C4 Ge1 Si4 Sn1 (No. 8), (010) in-plane biaxial strain of -1.2% by PET-OMAD-S (machine-learned potential) → E_strained − E_unstrained 4.439 meV atom⁻¹, mean in-plane normal stress in the tension-positive convention -4.599 GPa
S1 Zr1 (No. 129), (110) in-plane biaxial strain of -1.5% by PET-MAD-S 1.6 (machine-learned potential) (remark: doubtful: it relaxed to a cell whose proportions differ from the given one's by over 8%) → E_strained − E_unstrained 6.348 meV atom⁻¹, mean in-plane normal stress in the tension-positive convention -3.743 GPa
PoSe3 (Im-3m), +1.5% biaxial strain in the (001) plane by DFT (r2SCAN) (remark: doubtful) → E_strained − E_unstrained 3.929 meV atom⁻¹
Ag1 Cu1 Hg1 Sn1 Te4 (No. 82), (001) in-plane biaxial strain of +2.25% by SevenNet-0 (machine-learned potential) → E_strained − E_unstrained 4.796 meV atom⁻¹, mean in-plane normal stress in the tension-positive convention 1.036 GPa
Li2RaGeSe4 (I-42m), -2.4% uniaxial strain along [100] by PET-MAD-S 1.6 (machine-learned potential) → E_strained − E_unstrained 1.718 meV atom⁻¹, longitudinal stress in uniaxial tension (+) or compression (−) -0.853 GPa
PbMgSn3Se2Te3 (Amm2), +1% biaxial strain in the (001) plane by DFT (r2SCAN) (remark: doubtful) → E_strained − E_unstrained 2.112 meV atom⁻¹
Co2 Fe1 Ga4 (No. 139), (001) in-plane biaxial strain of -1.2% by PET-OMat-S (machine-learned potential) → E_strained − E_unstrained 2.238 meV atom⁻¹, mean in-plane normal stress in the tension-positive convention -2.187 GPa
ordered Ga0.6Al0.4As (No. 119), (001) in-plane biaxial strain of -1% by GFN1-xTB (tight binding) → E_strained − E_unstrained 1.168 meV atom⁻¹, mean in-plane normal stress in the tension-positive convention -0.834 GPa
Ca1 Cl4 Sn1 (No. 12), (100) in-plane biaxial strain of +3.6% by r2SCAN+rVV10 → E_strained − E_unstrained 10.27 meV atom⁻¹, mean in-plane normal stress in the tension-positive convention 1.670 GPa
Ir3 Si1 (No. 140), (001) in-plane biaxial strain of +3% by PET-OMAD-S (machine-learned potential) → E_strained − E_unstrained 33.53 meV atom⁻¹, mean in-plane normal stress in the tension-positive convention 11.97 GPa
Al1 Ga1 In5 P7 (No. 160), (0001) in-plane biaxial strain of -1.2% by PET-OMat-S (machine-learned potential) → E_strained − E_unstrained 3.211 meV atom⁻¹, mean in-plane normal stress in the tension-positive convention -1.734 GPa
tetragonal Cu2CdGeSe4, -4.5% (100) biaxial strain, out-of-plane dimension fixed by DFT-PBEsol → E_strained − E_unstrained 45.49 meV atom⁻¹, mean in-plane normal stress in the tension-positive convention -7.742 GPa